Relaxed structures from a DFT study of Y on Zr's site next to interstitial H in HfZrO4 (Pc)

They can include metastable forms and reference structures, such as a clean host or a free molecule. Learned potentials proposed many of the starting structures, and made any amorphous part.

A periodic cell (HHf24O96YZr23, charge -2), relaxed in HSE06:
145
Lattice="-5.2731 -10.1022 5.0861 -5.25 5.0511 -10.1482 5.2808 -5.0511 -10.1641" pbc="T T T"
Zr -0.156 -1.186 -17.765
O -1.401 -4.86 -16.483
O -1.408 0.19 -16.484
O -0.698 -2.182 -15.942
Hf -2.44 -6.225 -15.233
Hf 0.2 -3.873 -15.249
Hf -2.463 -1.148 -15.215
O -3.81 -5.236 -13.958
O -1.177 -4.864 -13.967
O -1.155 0.174 -13.968
O -3.777 -0.145 -13.938
O -4.539 -7.926 -13.388
O -1.927 -7.22 -13.417
O -4.537 -2.883 -13.433
O 0.733 -2.886 -13.444
O -1.912 -2.175 -13.417
Zr -2.766 -8.922 -12.677
Zr -5.411 -6.243 -12.682
Zr -0.145 -6.228 -12.706
Zr -2.771 -3.87 -12.693
Zr 2.495 -3.908 -12.705
Zr -0.118 -1.191 -12.705
Zr -2.738 1.193 -12.675
O -4.036 -10.283 -11.412
O -1.401 -9.926 -11.406
O -4.033 -5.246 -11.416
O 1.202 -5.191 -11.42
O -1.413 -4.864 -11.409
O 3.969 -4.692 -11.375
O -3.984 -0.205 -11.412
O -1.355 0.184 -11.43
O -3.33 -7.914 -10.861
O -5.972 -7.252 -10.866
O -0.701 -7.254 -10.897
O -3.35 -2.857 -10.907
O 1.934 -2.847 -10.906
O -5.988 -2.24 -10.869
O -0.7 -2.195 -10.911
O -3.289 2.147 -10.805
Hf 2.84 -6.207 -10.218
Hf 0.189 -3.865 -10.15
Hf -2.436 -1.173 -10.189
Hf -2.428 -11.293 -10.142
Hf -5.069 -8.926 -10.146
Hf 0.192 -8.931 -10.109
Hf -2.426 -6.235 -10.147
Hf -5.072 -3.89 -10.149
Hf -5.048 1.131 -10.129
O -3.807 -10.283 -8.884
O -1.191 -9.948 -8.865
O -3.804 -5.229 -8.889
O 1.445 -5.235 -8.891
O -6.447 -4.875 -8.876
O -1.173 -4.874 -8.874
O 4.076 -4.869 -8.879
O -3.814 -0.186 -8.893
O -1.202 0.205 -8.922
O -6.449 0.168 -8.846
O -1.92 -7.237 -8.358
O -4.556 -2.87 -8.372
O 0.751 -2.84 -8.413
O -1.918 -2.188 -8.442
O -1.916 -12.302 -8.327
O -4.546 -7.923 -8.34
O -7.158 -7.226 -8.338
O 3.343 -7.217 -8.323
O -7.197 -2.197 -8.331
O -4.556 2.176 -8.316
O 0.66 -7.955 -8.244
Zr -0.136 -1.159 -7.697
Zr -0.14 -11.298 -7.588
Zr -2.768 -8.916 -7.606
Zr 2.48 -8.895 -7.616
Zr -5.397 -6.227 -7.604
Zr -0.143 -6.219 -7.561
Zr -8.059 -3.896 -7.606
Zr -2.762 -3.853 -7.617
Zr 2.45 -3.879 -7.593
Zr -5.419 -1.207 -7.593
Zr -2.784 1.208 -7.631
O -4.047 -5.216 -6.352
O -4.05 -0.157 -6.371
O -1.397 0.201 -6.369
O -4.029 -10.284 -6.344
O 1.233 -10.283 -6.327
O -1.41 -9.918 -6.332
O -9.287 -5.268 -6.333
O 1.184 -5.193 -6.314
O -6.668 -4.865 -6.331
O -1.46 -4.872 -6.316
O -0.727 -2.226 -6.083
O -3.394 -2.813 -5.889
O -3.349 -7.901 -5.807
O 1.919 -7.896 -5.786
O -0.732 -7.263 -5.796
O -5.972 -7.232 -5.797
O -8.61 -2.862 -5.796
O 1.882 -2.842 -5.76
O -5.998 -2.191 -5.799
O -3.34 2.193 -5.798
O -0.669 -12.235 -5.736
Hf -2.413 -1.18 -5.162
Hf 0.207 -13.976 -5.066
Hf -2.44 -11.295 -5.068
Hf -5.069 -8.91 -5.084
Hf 0.179 -8.929 -5.081
Hf -7.72 -6.225 -5.066
Hf -5.072 -3.878 -5.066
Hf -2.456 -6.221 -5.036
Hf 0.07 -3.722 -4.939
O -3.814 -10.259 -3.831
O -1.188 -9.926 -3.801
O -3.88 -5.26 -3.832
O -9.093 -5.228 -3.795
O -1.115 -5.023 -3.818
O -6.473 -4.844 -3.794
O -1.52 -2.46 -3.817
O -3.812 -0.207 -3.844
O -1.243 0.155 -3.815
O -4.573 -7.929 -3.252
O -4.56 -2.789 -3.33
O -1.938 -12.284 -3.24
O -1.938 -7.264 -3.242
O -7.19 -7.203 -3.243
O 0.784 -2.848 -3.153
Zr -2.788 -8.923 -2.517
Zr -0.127 -6.26 -2.511
Zr -5.393 -6.209 -2.525
Y -2.724 -3.758 -2.47
Zr -0.302 -1.208 -2.476
H -2.301 -1.442 -2.048
O -4.06 -10.287 -1.277
O -1.42 -9.938 -1.256
O -4.058 -5.266 -1.204
O -1.315 -4.914 -1.195
O -3.358 -7.923 -0.697
O -5.984 -7.251 -0.698
O -0.669 -2.197 -0.655
O -3.376 -2.893 -0.466
Hf -2.467 -11.284 0.014
Hf -5.085 -8.932 0.012
Hf -2.454 -6.223 0.015
O -3.845 -10.276 1.251
O -3.836 -5.25 1.311
O -4.585 -7.939 1.831

A periodic cell (HHf24O96YZr23, charge -1, net moment 1 μB), relaxed in HSE06:
145
Lattice="-5.2731 -10.1022 5.0861 -5.25 5.0511 -10.1482 5.2808 -5.0511 -10.1641" pbc="T T T"
Zr -0.143 -1.195 -17.764
O -1.359 -4.871 -16.488
O -1.395 0.189 -16.492
O -0.694 -2.185 -15.95
Hf -2.429 -6.205 -15.234
Hf 0.19 -3.887 -15.25
Hf -2.438 -1.184 -15.231
O -3.812 -5.224 -13.955
O -1.186 -4.862 -13.965
O -3.789 -0.173 -13.96
O -1.174 0.183 -13.961
O -4.542 -7.916 -13.409
O -1.939 -7.207 -13.409
O -4.542 -2.876 -13.415
O 0.719 -2.867 -13.431
O -1.912 -2.178 -13.417
Zr -2.774 -8.911 -12.683
Zr -5.402 -6.224 -12.687
Zr -0.144 -6.242 -12.707
Zr -2.768 -3.869 -12.684
Zr 2.488 -3.862 -12.722
Zr -0.139 -1.182 -12.693
Zr -2.767 1.183 -12.687
O -4.037 -10.281 -11.405
O -1.421 -9.935 -11.407
O 1.27 -5.251 -11.422
O -4.023 -5.238 -11.416
O -1.385 -4.871 -11.413
O 3.919 -4.804 -11.44
O -4.004 -0.194 -11.415
O -1.388 0.184 -11.415
O -3.333 -7.913 -10.862
O -0.683 -7.275 -10.894
O -5.967 -7.244 -10.872
O -3.333 -2.863 -10.877
O 1.938 -2.867 -10.879
O -5.979 -2.226 -10.878
O -0.699 -2.198 -10.881
O -3.34 2.189 -10.87
Hf -2.428 -6.234 -10.152
Hf 0.198 -3.875 -10.155
Hf -2.436 -1.177 -10.154
Hf -5.07 1.168 -10.152
Hf -2.464 -11.29 -10.15
Hf 0.118 -8.979 -10.096
Hf -5.078 -8.928 -10.145
Hf 2.895 -6.064 -10.127
Hf -5.069 -3.88 -10.146
O -3.835 -10.286 -8.876
O -1.24 -9.927 -8.872
O -3.807 -5.238 -8.897
O 1.456 -5.203 -8.88
O -6.447 -4.881 -8.879
O -1.172 -4.886 -8.892
O 4.087 -4.812 -8.894
O -3.806 -0.176 -8.893
O -6.418 0.135 -8.855
O -1.188 0.173 -8.894
O -1.931 -7.237 -8.352
O 3.363 -7.168 -8.361
O 0.714 -2.859 -8.357
O -1.916 -2.183 -8.352
O -1.934 -12.269 -8.328
O 0.658 -7.954 -8.333
O -4.557 -7.926 -8.335
O -7.184 -7.233 -8.339
O -4.544 -2.881 -8.348
O -7.183 -2.2 -8.334
O -4.551 2.177 -8.338
Zr 2.471 -8.944 -7.666
Zr -0.152 -11.303 -7.592
Zr -2.79 -8.922 -7.6
Zr -0.143 -6.255 -7.601
Zr -5.408 -6.238 -7.603
Zr -8.044 -3.873 -7.599
Zr -2.771 -3.873 -7.614
Zr 2.483 -3.84 -7.59
Zr -5.404 -1.2 -7.588
Zr -0.142 -1.176 -7.614
Zr -2.777 1.184 -7.617
O -4.032 -5.229 -6.368
O -1.392 0.189 -6.354
O -4.04 -10.29 -6.328
O 1.234 -10.293 -6.32
O -1.409 -9.921 -6.336
O -9.279 -5.24 -6.316
O 1.218 -5.223 -6.341
O -6.664 -4.876 -6.328
O -1.411 -4.874 -6.349
O -4.026 -0.183 -6.349
O -0.701 -12.274 -5.751
O -3.357 -7.916 -5.793
O 1.891 -7.875 -5.803
O -0.736 -7.261 -5.816
O -5.981 -7.245 -5.792
O -8.597 -2.853 -5.783
O -3.339 -2.866 -5.793
O 1.923 -2.854 -5.796
O -5.991 -2.203 -5.8
O -0.705 -2.199 -5.828
O -3.352 2.187 -5.804
Hf 0.225 -13.954 -5.082
Hf -2.448 -11.275 -5.064
Hf -5.084 -8.924 -5.058
Hf 0.196 -8.922 -5.084
Hf -7.718 -6.225 -5.059
Hf -2.456 -6.235 -5.078
Hf -5.088 -3.887 -5.072
Hf 0.184 -3.88 -5.074
Hf -2.433 -1.166 -5.082
O -3.914 -5.323 -3.863
O -1.141 -4.945 -3.855
O -3.824 -10.275 -3.803
O -1.194 -9.915 -3.807
O -9.101 -5.229 -3.79
O -6.489 -4.852 -3.79
O -3.838 -0.162 -3.825
O -1.204 0.247 -3.828
O -7.189 -7.228 -3.256
O -1.941 -7.231 -3.259
O 0.703 -2.88 -3.263
O -4.611 -2.83 -3.317
O -1.868 -2.059 -3.322
O -1.938 -12.26 -3.242
O -4.581 -7.948 -3.229
Y -2.746 -3.878 -2.593
Zr -0.156 -1.167 -2.558
Zr -2.787 -8.909 -2.518
Zr -5.411 -6.221 -2.523
Zr -0.144 -6.248 -2.517
O -4.038 -10.286 -1.252
O -1.408 -9.924 -1.259
O -4.074 -5.214 -1.21
O -1.344 -4.896 -1.209
O -3.353 -7.899 -0.707
O -5.996 -7.239 -0.692
O -0.74 -2.179 -0.73
O -3.334 -2.792 -0.59
Hf -2.45 -11.274 0.006
Hf -5.083 -8.909 0.011
Hf -2.456 -6.207 0.029
H -2.828 -3.383 0.049
O -3.835 -10.295 1.271
O -3.935 -5.384 1.321
O -4.587 -7.976 1.866

A periodic cell (HHf24O96YZr23, charge +1, net moment 1 μB), relaxed in HSE06:
145
Lattice="-5.2731 -10.1022 5.0861 -5.25 5.0511 -10.1482 5.2808 -5.0511 -10.1641" pbc="T T T"
Zr -0.13 -1.187 -17.756
O -1.386 -4.879 -16.471
O -1.388 0.184 -16.492
O -0.702 -2.189 -15.965
Hf 0.198 -3.863 -15.255
Hf -2.435 -6.233 -15.212
Hf -2.436 -1.167 -15.217
O -3.823 -5.235 -13.954
O -1.218 -4.805 -13.966
O -3.79 -0.168 -13.951
O -1.166 0.184 -13.969
O -4.534 -7.916 -13.413
O -1.897 -7.187 -13.362
O -4.546 -2.877 -13.423
O 0.721 -2.876 -13.434
O -1.916 -2.16 -13.404
Zr -2.798 -8.907 -12.683
Zr -5.405 -6.223 -12.679
Zr -0.164 -6.056 -12.692
Zr -2.801 -3.844 -12.688
Zr 2.495 -3.849 -12.708
Zr -0.138 -1.179 -12.691
Zr -2.781 1.185 -12.682
O -4.028 -10.273 -11.412
O -1.398 -9.903 -11.404
O -4.026 -5.232 -11.412
O 1.252 -5.192 -11.409
O -1.387 -4.875 -11.412
O 3.894 -4.833 -11.427
O -4.01 -0.188 -11.408
O -1.394 0.193 -11.422
O -3.29 -7.901 -10.861
O -0.549 -7.276 -10.916
O -5.958 -7.246 -10.864
O -3.339 -2.859 -10.872
O 1.94 -2.848 -10.877
O -5.973 -2.237 -10.866
O -0.703 -2.186 -10.876
O -3.379 2.208 -10.871
O 1.757 -7.773 -10.79
Hf -2.442 -1.168 -10.157
Hf -2.448 -11.285 -10.148
Hf 0.152 -9.026 -10.075
Hf -5.071 -8.927 -10.14
Hf -2.447 -6.209 -10.127
Hf 2.862 -6.111 -10.118
Hf -5.073 -3.886 -10.136
Hf 0.205 -3.834 -10.119
Hf -5.089 1.154 -10.141
O -3.818 -10.281 -8.881
O -1.205 -9.956 -8.852
O -3.798 -5.236 -8.904
O 1.451 -5.209 -8.866
O -6.456 -4.886 -8.877
O -1.177 -4.879 -8.887
O 4.088 -4.857 -8.891
O -3.83 -0.181 -8.887
O -1.203 0.188 -8.898
O -6.457 0.18 -8.839
O -1.902 -7.255 -8.381
O 3.342 -7.221 -8.364
O -1.919 -2.175 -8.352
O -1.927 -12.272 -8.327
O 0.695 -7.962 -8.278
O -4.543 -7.927 -8.345
O -7.195 -7.237 -8.34
O -4.552 -2.891 -8.316
O 0.72 -2.854 -8.34
O -7.179 -2.198 -8.328
O -4.557 2.19 -8.347
Zr -0.142 -11.309 -7.575
Zr -2.78 -8.924 -7.594
Zr 2.493 -8.908 -7.589
Zr -5.424 -6.267 -7.622
Zr -0.142 -6.251 -7.594
Zr -8.058 -3.878 -7.606
Zr -2.759 -3.863 -7.612
Zr 2.488 -3.844 -7.582
Zr -5.415 -1.195 -7.588
Zr -0.149 -1.162 -7.618
Zr -2.784 1.189 -7.624
O -4.03 -5.254 -6.401
O -1.393 0.202 -6.36
O -4.039 -10.284 -6.334
O 1.239 -10.295 -6.328
O -1.404 -9.922 -6.326
O -9.309 -5.244 -6.323
O 1.225 -5.237 -6.328
O -6.67 -4.88 -6.336
O -1.413 -4.874 -6.341
O -4.033 -0.171 -6.346
O -0.702 -12.285 -5.78
O -3.355 -7.912 -5.799
O 1.928 -7.912 -5.78
O -0.725 -7.261 -5.81
O -5.993 -7.242 -5.795
O -8.603 -2.864 -5.783
O -3.361 -2.874 -5.766
O 1.922 -2.86 -5.793
O -5.984 -2.203 -5.78
O -0.72 -2.196 -5.831
O -3.352 2.198 -5.805
Hf -5.094 -3.949 -5.186
Hf 0.205 -13.968 -5.078
Hf -2.45 -11.27 -5.059
Hf -5.085 -8.925 -5.069
Hf 0.182 -8.934 -5.082
Hf -7.733 -6.235 -5.059
Hf -2.451 -6.239 -5.064
Hf 0.181 -3.878 -5.076
Hf -2.434 -1.163 -5.1
O -3.909 -5.279 -3.875
O -3.833 -10.278 -3.807
O -1.198 -9.915 -3.802
O -9.1 -5.229 -3.794
O -1.132 -4.946 -3.842
O -6.463 -4.808 -3.784
O -3.877 -0.2 -3.81
O -1.217 0.249 -3.828
O -1.924 -12.276 -3.254
O -7.193 -7.209 -3.259
O -1.942 -7.229 -3.251
O 0.681 -2.874 -3.265
O -1.92 -2.057 -3.332
O -4.575 -7.944 -3.244
O -4.68 -2.878 -3.247
H -5.373 -3.414 -2.84
Zr -0.187 -1.17 -2.567
Zr -2.784 -8.92 -2.524
Zr -0.138 -6.253 -2.514
Zr -5.405 -6.244 -2.53
Y -2.687 -3.891 -2.545
O -4.043 -10.29 -1.257
O -1.412 -9.93 -1.258
O -4.062 -5.234 -1.216
O -1.346 -4.936 -1.189
O -0.858 -2.256 -0.771
O -3.354 -7.913 -0.715
O -5.991 -7.231 -0.704
Hf -2.459 -11.276 0.005
Hf -5.089 -8.914 -0.003
Hf -2.445 -6.252 0.026
O -3.852 -10.286 1.269
O -3.827 -5.235 1.295
O -4.562 -7.923 1.823

A periodic cell (HHf24O96YZr23), relaxed in HSE06:
145
Lattice="-5.2731 -10.1022 5.0861 -5.25 5.0511 -10.1482 5.2808 -5.0511 -10.1641" pbc="T T T"
Zr -0.131 -1.186 -17.761
O -1.387 -4.877 -16.473
O -1.388 0.183 -16.488
O -0.693 -2.186 -15.945
Hf -2.441 -6.238 -15.218
Hf 0.202 -3.866 -15.241
Hf -2.433 -1.176 -15.218
O -3.829 -5.238 -13.96
O -1.222 -4.814 -13.96
O -3.786 -0.173 -13.952
O -1.17 0.179 -13.961
O -4.553 -7.923 -13.421
O -1.923 -7.193 -13.383
O -4.551 -2.879 -13.424
O 0.718 -2.881 -13.421
O -1.917 -2.161 -13.397
Zr -2.808 -8.907 -12.683
Zr -5.409 -6.231 -12.681
Zr -0.195 -6.07 -12.653
Zr 2.499 -3.86 -12.699
Zr -2.806 -3.845 -12.692
Zr -0.132 -1.181 -12.688
Zr -2.77 1.181 -12.683
O -4.028 -10.281 -11.412
O -1.394 -9.894 -11.427
O -4.03 -5.233 -11.418
O 1.23 -5.205 -11.406
O 3.871 -4.866 -11.426
O -1.401 -4.837 -11.41
O -3.995 -0.19 -11.409
O -1.381 0.194 -11.418
O -3.351 -7.907 -10.871
O -5.973 -7.247 -10.865
O -0.709 -7.231 -10.897
O -3.342 -2.854 -10.871
O 1.935 -2.852 -10.877
O -5.976 -2.244 -10.866
O -0.695 -2.179 -10.865
O -3.339 2.193 -10.865
Hf -2.43 -11.267 -10.153
Hf -2.435 -1.168 -10.154
Hf -5.08 -8.931 -10.143
Hf 0.202 -8.915 -10.12
Hf -2.44 -6.239 -10.15
Hf 2.828 -6.228 -10.134
Hf -5.073 -3.89 -10.137
Hf 0.204 -3.846 -10.121
Hf -5.072 1.158 -10.141
O -3.818 -10.283 -8.884
O -1.191 -9.926 -8.88
O -3.815 -5.236 -8.898
O 1.447 -5.226 -8.875
O -6.462 -4.881 -8.882
O -1.188 -4.872 -8.885
O 4.086 -4.872 -8.888
O -3.819 -0.182 -8.88
O -1.194 0.187 -8.894
O -6.451 0.182 -8.84
O -1.923 -7.237 -8.356
O -1.929 -12.265 -8.331
O -4.551 -7.934 -8.339
O 0.692 -7.944 -8.277
O -7.191 -7.235 -8.339
O 3.35 -7.221 -8.323
O -4.553 -2.887 -8.316
O 0.72 -2.866 -8.337
O -7.181 -2.189 -8.323
O -1.919 -2.178 -8.347
O -4.55 2.184 -8.338
Zr -0.144 -11.286 -7.608
Zr -2.773 -8.924 -7.603
Zr 2.491 -8.92 -7.601
Zr -5.417 -6.26 -7.63
Zr -0.152 -6.238 -7.595
Zr -8.061 -3.871 -7.605
Zr -2.764 -3.872 -7.621
Zr 2.493 -3.867 -7.604
Zr -5.412 -1.19 -7.586
Zr -0.148 -1.171 -7.616
Zr -2.779 1.195 -7.614
O -4.024 -5.253 -6.396
O -1.394 0.194 -6.356
O -4.03 -10.284 -6.335
O 1.234 -10.295 -6.333
O -1.399 -9.921 -6.336
O -9.301 -5.236 -6.326
O 1.227 -5.241 -6.331
O -6.662 -4.877 -6.343
O -1.412 -4.867 -6.337
O -4.034 -0.17 -6.339
O -0.708 -12.295 -5.798
O -3.344 -7.914 -5.791
O 1.931 -7.92 -5.775
O -0.72 -7.254 -5.804
O -5.975 -7.234 -5.791
O -8.609 -2.867 -5.784
O -3.362 -2.869 -5.765
O 1.923 -2.865 -5.8
O -5.983 -2.204 -5.782
O -0.716 -2.196 -5.822
O -3.346 2.199 -5.794
Hf -5.087 -3.947 -5.184
Hf 0.179 -13.983 -5.081
Hf -2.445 -11.276 -5.069
Hf -5.077 -8.922 -5.068
Hf 0.182 -8.933 -5.086
Hf -7.724 -6.233 -5.063
Hf -2.449 -6.231 -5.053
Hf 0.186 -3.879 -5.071
Hf -2.435 -1.165 -5.087
O -3.907 -5.27 -3.869
O -3.83 -10.284 -3.807
O -1.199 -9.92 -3.808
O -9.098 -5.232 -3.797
O -1.128 -4.945 -3.833
O -6.463 -4.808 -3.795
O -3.875 -0.205 -3.799
O -1.216 0.254 -3.825
O -1.928 -12.284 -3.264
O -7.192 -7.208 -3.26
O 0.694 -2.876 -3.264
O -1.915 -2.059 -3.321
O -4.572 -7.945 -3.242
O -1.941 -7.23 -3.247
O -4.699 -2.883 -3.221
H -5.407 -3.434 -2.858
Zr -0.18 -1.172 -2.556
Zr -2.785 -8.921 -2.524
Zr -5.402 -6.235 -2.53
Zr -0.137 -6.25 -2.51
Y -2.693 -3.873 -2.484
O -4.045 -10.291 -1.257
O -1.416 -9.937 -1.263
O -4.07 -5.26 -1.216
O -1.321 -4.947 -1.185
O -0.749 -2.228 -0.757
O -3.349 -7.919 -0.71
O -5.995 -7.24 -0.713
O -3.389 -2.833 -0.573
Hf -2.465 -11.281 0.002
Hf -5.09 -8.914 -0.002
Hf -2.453 -6.241 0.027
O -3.852 -10.285 1.269
O -3.831 -5.233 1.298
O -4.562 -7.918 1.815

A periodic cell (HHf24O96YZr23), relaxed in HSE06:
145
Lattice="-5.2731 -10.1022 5.0861 -5.25 5.0511 -10.1482 5.2808 -5.0511 -10.1641" pbc="T T T"
Zr -0.132 -1.191 -17.75
O -1.399 -4.86 -16.479
O -1.396 0.189 -16.487
O -0.7 -2.188 -15.948
Hf -2.439 -6.218 -15.218
Hf 0.191 -3.879 -15.232
Hf -2.435 -1.169 -15.216
O -3.823 -5.223 -13.956
O -1.191 -4.863 -13.963
O -3.792 -0.17 -13.952
O -1.174 0.18 -13.96
O -4.547 -7.917 -13.411
O -1.942 -7.207 -13.402
O -4.55 -2.87 -13.414
O 0.721 -2.866 -13.423
O -1.914 -2.179 -13.412
Zr -2.78 -8.914 -12.681
Zr -5.407 -6.227 -12.678
Zr -0.144 -6.235 -12.708
Zr -2.773 -3.868 -12.682
Zr 2.493 -3.862 -12.711
Zr -0.142 -1.183 -12.684
Zr -2.771 1.188 -12.683
O -4.041 -10.283 -11.402
O -1.426 -9.928 -11.398
O 1.279 -5.281 -11.408
O -4.025 -5.237 -11.415
O -1.383 -4.871 -11.413
O 3.91 -4.812 -11.423
O -4.016 -0.191 -11.411
O -1.398 0.183 -11.412
O -3.328 -7.91 -10.861
O -0.647 -7.262 -10.876
O -5.972 -7.242 -10.869
O -3.34 -2.862 -10.876
O 1.932 -2.877 -10.874
O -5.977 -2.211 -10.865
O -0.705 -2.198 -10.872
O -3.35 2.198 -10.873
Hf -2.461 -11.295 -10.141
Hf 0.111 -8.983 -10.107
Hf -5.076 -8.921 -10.138
Hf -2.429 -6.229 -10.149
Hf 2.88 -6.075 -10.112
Hf -5.069 -3.881 -10.141
Hf 0.193 -3.878 -10.15
Hf -2.443 -1.18 -10.149
Hf -5.057 1.17 -10.145
O -3.825 -10.278 -8.874
O -1.205 -9.943 -8.865
O -3.81 -5.231 -8.898
O 1.449 -5.207 -8.868
O -6.455 -4.872 -8.874
O -1.18 -4.883 -8.888
O 4.08 -4.843 -8.886
O -3.829 -0.175 -8.888
O -6.471 0.211 -8.853
O -1.202 0.175 -8.888
O -1.924 -7.245 -8.356
O -1.93 -12.269 -8.319
O -4.558 -7.922 -8.333
O 0.68 -7.944 -8.3
O -7.191 -7.23 -8.339
O 3.336 -7.201 -8.332
O -4.557 -2.867 -8.337
O 0.706 -2.865 -8.35
O -7.189 -2.178 -8.337
O -1.927 -2.18 -8.346
O -4.555 2.185 -8.334
Zr -0.144 -11.299 -7.587
Zr -2.793 -8.92 -7.593
Zr 2.474 -8.898 -7.586
Zr -5.415 -6.238 -7.601
Zr -0.153 -6.243 -7.598
Zr -8.045 -3.87 -7.598
Zr -2.782 -3.867 -7.606
Zr 2.476 -3.838 -7.581
Zr -5.426 -1.179 -7.6
Zr -0.154 -1.181 -7.611
Zr -2.784 1.183 -7.608
O -4.043 -5.224 -6.372
O -4.046 -10.292 -6.325
O 1.224 -10.281 -6.329
O -1.417 -9.921 -6.33
O -9.29 -5.229 -6.317
O 1.218 -5.233 -6.329
O -6.675 -4.869 -6.327
O -1.418 -4.876 -6.347
O -4.051 -0.177 -6.342
O -1.405 0.186 -6.345
O -0.706 -12.276 -5.776
O -3.364 -7.918 -5.794
O 1.913 -7.904 -5.782
O -0.732 -7.261 -5.81
O -5.99 -7.244 -5.791
O -3.344 -2.87 -5.775
O 1.918 -2.854 -5.793
O -8.613 -2.848 -5.791
O -5.999 -2.19 -5.807
O -0.714 -2.2 -5.819
O -3.356 2.19 -5.796
Hf 0.211 -13.958 -5.075
Hf -2.459 -11.281 -5.066
Hf -5.096 -8.927 -5.056
Hf 0.171 -8.927 -5.07
Hf -7.724 -6.221 -5.057
Hf -2.462 -6.242 -5.08
Hf -5.103 -3.883 -5.079
Hf 0.18 -3.878 -5.071
Hf -2.442 -1.171 -5.071
O -3.931 -5.333 -3.877
O -1.147 -4.948 -3.853
O -3.835 -10.285 -3.805
O -1.204 -9.921 -3.804
O -9.11 -5.229 -3.788
O -6.5 -4.85 -3.789
O -3.84 -0.158 -3.814
O -1.198 0.249 -3.813
O -1.936 -12.273 -3.253
O -7.201 -7.229 -3.256
O -1.947 -7.232 -3.254
O 0.695 -2.877 -3.26
O -4.622 -2.832 -3.311
O -1.882 -2.059 -3.305
O -4.588 -7.955 -3.23
Y -2.768 -3.899 -2.636
Zr -2.797 -8.92 -2.527
Zr -5.424 -6.23 -2.529
Zr -0.149 -6.249 -2.516
Zr -0.164 -1.171 -2.549
O -4.046 -10.292 -1.252
O -1.412 -9.92 -1.256
O -4.091 -5.233 -1.218
O -1.38 -4.878 -1.189
O -3.355 -7.912 -0.715
O -6.003 -7.244 -0.698
O -0.76 -2.186 -0.707
O -3.283 -2.891 -0.513
H -2.538 -3.458 -0.269
Hf -2.457 -11.27 0.01
Hf -5.094 -8.916 0.003
Hf -2.463 -6.245 0.019
O -3.842 -10.279 1.277
O -3.837 -5.22 1.29
O -4.562 -7.913 1.821
